Computed values

Calculations on wurtzite zinc sulfide (space group #186) (-2.4% biaxial strain parallel to (0001)) with DFT (PBEsol) yield a strain energy of 11.77 meV atom⁻¹ and a mean in-plane stress (negative in compression) of -4.034 GPa.
With DFT (PBE), we obtain for SnGaHf<sub>6</sub> (space group #187) a density of states within about 0.2 eV of the Fermi energy of 0.569 states/eV per atom.
With DFT (PBEsol), we obtain for GaMnCu<sub>2</sub>Se<sub>4</sub> (space group #82) (+0.8% biaxial strain parallel to (001)) a density of states within about 0.2 eV of the Fermi energy of 0.348 states/eV per atom, a DOS spin polarization near E<sub>F</sub> of 98.90 % and a highest spin moment of any atom of 4.060 Bohr magnetons.
Calculations on Mg<sub>4</sub>Te<sub>3</sub>Se (space group #215) with DFT (r2SCAN) yield an E<sub>form</sub> of -1.15 eV per atom.
With GFN1-xTB (tight binding), we obtain for W3MoS4Se4 (space group P3m1) (+2.4% uniaxial strain along [1-100], other dimensions held) (remark: doubtful) a conduction-band effective mass of 1.04 m₀.
Calculations on Si<sub>2</sub>CGe (space group #8) (-1.2% biaxial strain parallel to (010)) with GFN1-xTB (tight binding) yield a density of states within about 0.4 eV of the Fermi energy of 0.125 states/eV per atom.
With DFT (PBEsol), we obtain for Sn<sub>2</sub>MnMgH<sub>6</sub> (space group #38) a calculated E<sub>g</sub> of 0.00 eV.
Calculations on WRuO<sub>5</sub> (space group #38) (-1.5% biaxial strain parallel to (100)) with WC yield a calculated E<sub>g</sub> of 0.00 eV.
Calculations on Al<sub>3</sub>AgCo<sub>2</sub> (space group #8) with SevenNet-0 (machine-learned potential) yield a minimum optical phonon frequency ω<sub>min</sub> at the Γ point (imaginary modes negative) of 91.86 cm^-1.
With HSE06+D3(BJ), we obtain for PbLa<sub>2</sub>Li<sub>2</sub>Si<sub>2</sub> (space group #36) a calculated E<sub>g</sub> of 0.00 eV.
Calculations on Zn<sub>2</sub>Ca<sub>2</sub>MgO<sub>5</sub> (space group #160) with MACE-MPA-0 (machine-learned potential) (remark: without LO-TO splitting) yield a maximum zone-center phonon frequency (no LO-TO splitting) of 571 cm^-1.
With MACE-MPA-0 (machine-learned potential), we obtain for RuCo2Al (space group Fm-3m) a minimum optical phonon frequency ω<sub>min</sub> at the Γ point (imaginary modes negative) of 131.6 cm^-1.